DFT results

Compound	Symmetry	Functional	Calculated energy band gap [eV]
TaCo$_{3}$	R$\bar{3}$m, No. 166	GGA-PBEsol	0.00